Calculated properties

Formula & Symmetry & System & Method & Remark & Result \\
\hline
Se2 Te3 Zn5 & I-4m2, no. 119 & -1.5% uniaxial strain along [001] & DFT-LDA & - & strain energy per atom 0.695 meV atom⁻¹; uniaxial stress (+ tensile, − compressive) -0.575 GPa \\
C2 Ge1 Si1 & R3m, no. 160 & -0.5% biaxial strain in the (11-20) plane & DFT (PBEsol) & - & lattice strain perpendicular to the (11-20) planes 0.172 % \\
Ge4 Ni3 Pd1 & Pm, no. 6 & - & DFT (PBEsol) & - & lattice constant a 5.425 angstrom; cell parameter along the b axis 3.470 angstrom; unit-cell parameter c 5.875 angstrom; ρ 8.604 g/cc; mean nearest-neighbor separation 2.363 angstrom; cell angle beta (conventional cell) 90.22 deg \\
Mo1 Ru3 & Imm2, no. 44 & +0.75% uniaxial strain along [001] & DFT (PBEsol) & - & volume 13.8 A^3/atom \\
Co1 Ge1 Pd1 Si1 & P21, no. 4 & - & DFT (PBE) & - & density of electronic states g(E) within roughly 0.2 eV on either side of the Fermi level 0.430 states/eV per atom \\
Mo1 O6 Te1 & P4mm, no. 99 & on the lattice of WMoO6 & DFT (r2SCAN) & without LO-TO splitting & highest Γ-point phonon frequency 982 cm^-1 \\
As1 Cu1 F4 & R-3m, no. 166 & on the lattice of CuSbF4 & DFT (PBE) & - & average electron effective mass 1.33 mₑ \\
As1 Ga1 In1 Sb1 & P3m1, no. 156 & - & RPBE+D3 & - & density of electronic states g(E) within roughly 0.2 eV on either side of the Fermi level 0.089 states/eV per atom \\